First-principles data

Task: estimate the rev-vdW-DF2 result for SiH₃ adsorbed on the CH₃O-precovered Si-terminated NbSi₂(10-12) surface (7.8 CH₃O/nm²) (surface cell area 1.53 nm²) (remark: the surface itself rearranges; the layer rearranges into a higher form than its reference, and a lower one may exist).
Answer: net Bader charge of the adsorbate -0.46 e, adsorbate-induced work function change 0.07 eV and highest harmonic vibrational frequency of the adsorbate 2078 1/cm

Task: estimate the rev-vdW-DF2 result for the SiHBr₂ adsorbate on W(110) (remark: some starts fell apart, so it may be short-lived).
Answer: net Bader charge of the adsorbate -0.57 e, ΔΦ (after minus before adsorption) at one adsorbate per 1.14 nm² 0.06 eV and highest harmonic vibrational frequency of the adsorbate 1490 1/cm

Q: What does rev-vdW-DF2 give for HCOOH adsorbed on Rh(211) precovered with 1.7 (EtCp) per nm² (1.78 nm² cell)?
A: The net Bader charge of the adsorbate is -0.06 e, the adsorbate-induced work function change is -0.17 eV and the highest harmonic vibrational frequency of the adsorbate is 2992 1/cm.

Task: estimate the r²SCAN+rVV10 result for CF2 adsorbed on hydroxylated α-Al2O3(0001), with 5.1 terminal OH and 5.1 bridging OH per nm² (coverage 0.73 per nm², intact) (remark: at best metastable, as a reacted form is lower in r2SCAN+rVV10; a bond of the surface opens).
Answer: net Bader charge of the adsorbate -0.25 e and vacuum energy level shift on adsorption 0.37 eV

Task: estimate the rev-vdW-DF2 result for SiCl4 adsorbed on Si-terminated PtSi(011) (axes b < a < c) precovered with 3.8 CH3 per nm² (surface cell area 1.58 nm²).
Answer: net Bader charge of the adsorbate -0.04 e, adsorbate-induced work function change 0.06 eV and highest harmonic vibrational frequency of the adsorbate 586 1/cm

Task: estimate the rev-vdW-DF2 result for SiH₂ on the Si-terminated (110) surface of Mo₃Si precovered with 17.7 F/nm² (surface cell area 1.35 nm²) (remark: the surface itself rearranges; the layer rearranges into a higher form than its reference, and a lower one may exist; an adsorbed state may be short-lived).
Answer: net Bader charge of the adsorbate 0.08 e, adsorbate-induced work function change -0.23 eV and highest harmonic vibrational frequency of the adsorbate 2190 1/cm

Q: What does r²SCAN+rVV10 give for tricarbonyl(1,3-cyclohexadiene)ruthenium adsorbed on Mo(110), with half a layer of O in threefold hollows (2×1) (coverage 0.89 per nm², intact) (remark: a bond of the surface opens)?
A: The net Bader charge of the adsorbate is -1.65 e.

Task: estimate the rev-vdW-DF2 result for CH₂CHCH₂ on Al-terminated Ni₂Al₃(10-11).
Answer: net Bader charge of the adsorbate -1.88 e, ΔΦ (after minus before adsorption) at one adsorbate per 1.21 nm² 0.22 eV and highest harmonic vibrational frequency of the adsorbate 2945 1/cm

Q: What does rev-vdW-DF2 give for atomic Cl adsorbed on Si-terminated C54-TiSi2(111) precovered with 10.3 CH3 per nm² (surface cell area 1.36 nm²) (remark: the surface itself rearranges; the layer rearranges into a higher form than its reference, and a lower one may exist; an adsorbed state may be short-lived; the layer has a lower arrangement that the search missed; may include a further rebuilding of the surface)?
A: The net Bader charge of the adsorbate is -0.72 e, the adsorbate-induced work function change is 0.38 eV and the highest harmonic vibrational frequency of the adsorbate is 213 1/cm.

Task: estimate the rev-vdW-DF2 result for Al(CH₃)₂/D0_23-ZrAl₃(110) (Al-terminated) (remark: some starts fell apart, so it may be short-lived).
Answer: net Bader charge of the adsorbate -0.52 e, ΔΦ (after minus before adsorption) at one adsorbate per 1.47 nm² -0.12 eV and highest harmonic vibrational frequency of the adsorbate 2999 1/cm

Q: What does rev-vdW-DF2 give for SiCH₃ adsorbed on the ScSi (010) face terminated by scandium and silicon (c axis shortest, b axis longest)?
A: The net Bader charge of the adsorbate is -0.83 e, the ΔΦ (after minus before adsorption) at one adsorbate per 1.16 nm² is 0.21 eV and the highest harmonic vibrational frequency of the adsorbate is 2965 1/cm.

Task: estimate the rev-vdW-DF2 result for Si₂H₆/CoSi(100) (Co/Si termination, acac precoverage 2.6 × 10¹⁴ cm⁻²) (1.56 nm² cell, acac: acetylacetonate) (remark: the surface itself rearranges; the layer rearranges into a higher form than its reference, and a lower one may exist; it may split as it lands).
Answer: net Bader charge of the adsorbate -0.07 e, adsorbate-induced work function change 0.08 eV and highest harmonic vibrational frequency of the adsorbate 2085 1/cm

Task: estimate the rev-vdW-DF2 result for CH₃CHCH* on NiSi(010) (Ni/Si termination, cell with b < a < c).
Answer: net Bader charge of the adsorbate -1.39 e, ΔΦ (after minus before adsorption) at one adsorbate per 1.16 nm² -0.34 eV and highest harmonic vibrational frequency of the adsorbate 3007 1/cm

Task: estimate the rev-vdW-DF2 result for N2H4 adsorbed on Ru(0001) precovered with 2.9 CH2CHCH2 per nm² (1.02 nm² cell).
Answer: net Bader charge of the adsorbate 0.11 e, adsorbate-induced work function change -0.70 eV and highest harmonic vibrational frequency of the adsorbate 3320 1/cm

Q: What does r²SCAN+rVV10 give for HBr on the AlN(10-10) surface, terminated by F on the outermost Al and H on the outermost N, one per atom (molecular adsorption, coverage 1.08 nm⁻²)?
A: The net Bader charge of the adsorbate is 0.04 e and the vacuum energy level shift on adsorption is -0.13 eV.

Q: What does rev-vdW-DF2 give for Mo(N(CH3)2)3 adsorbed on Si-terminated tetragonal MoSi2(112) precovered with 1.2 N(CH3)2 per nm² (surface cell area 1.65 nm²)?
A: The net Bader charge of the adsorbate is -1.59 e, the adsorbate-induced work function change is -0.61 eV and the highest harmonic vibrational frequency of the adsorbate is 3035 1/cm.

Task: estimate the rev-vdW-DF2 result for Mo((CH3)3CN)(N(CH3)2)2 adsorbed on Si-terminated Mo5Si3(110).
Answer: net Bader charge of the adsorbate -0.84 e, ΔΦ (after minus before adsorption) at one adsorbate per 1.68 nm² -1.08 eV and highest harmonic vibrational frequency of the adsorbate 3107 1/cm

Q: What does rev-vdW-DF2 give for HfH(NH2)CpCl2 adsorbed on Hf/N-terminated HfN(100)?
A: The net Bader charge of the adsorbate is -0.98 e, the ΔΦ (after minus before adsorption) at one adsorbate per 1.03 nm² is 0.25 eV and the highest harmonic vibrational frequency of the adsorbate is 3434 1/cm.

Q: What does r²SCAN+rVV10 give for the BCl₃/TaC(100) adsorption system with a bare substrate (molecular adsorption, coverage 0.78 nm⁻²)?
A: The net Bader charge of the adsorbate is -0.12 e and the work function shift upon adsorption is 0.42 eV.

Task: estimate the rev-vdW-DF2 result for CH₃CHCH on the Al/Cu-terminated (101) facet of the θ phase of CuAl₂.
Answer: net Bader charge of the adsorbate -0.74 e, ΔΦ (after minus before adsorption) at one adsorbate per 1.41 nm² -0.32 eV and highest harmonic vibrational frequency of the adsorbate 3021 1/cm

Q: What does rev-vdW-DF2 give for Al(C₂H₅)₃ adsorbed on Al/Ni-terminated NiAl(110) precovered with 2.4 dmap per nm² (1.64 nm² cell, dmap: 1-dimethylamino-2-propoxide) (remark: it may split as it lands; the layer has a lower arrangement that the search missed)?
A: The net Bader charge of the adsorbate is -0.02 e, the adsorbate-induced work function change is 0.03 eV and the highest harmonic vibrational frequency of the adsorbate is 2984 1/cm.

Task: estimate the r²SCAN+rVV10 result for adsorption of PH₃ on fluorinated wurtzite ZnO(0001) carrying 5.6 bridging F per square nanometre (molecular adsorption, coverage 0.92 nm⁻²) (remark: the slab has an unscreened polarization field; a bond of the surface opens).
Answer: net Bader charge of the adsorbate 0.21 e and vacuum energy level shift on adsorption -0.67 eV

Q: What does rev-vdW-DF2 give for HCl adsorbed on Ru/Si-terminated CsCl-type RuSi(110) precovered with 6.2 P per nm² (surface cell area 0.97 nm²)?
A: The net Bader charge of the adsorbate is -0.05 e, the adsorbate-induced work function change is 0.17 eV and the highest harmonic vibrational frequency of the adsorbate is 2516 1/cm.

Q: What does rev-vdW-DF2 give for CHCHCHCCH* on Co/Si-terminated CoSi₂(110)?
A: The net Bader charge of the adsorbate is -2.31 e, the ΔΦ (after minus before adsorption) at one adsorbate per 1.21 nm² is -0.57 eV and the highest harmonic vibrational frequency of the adsorbate is 3029 1/cm.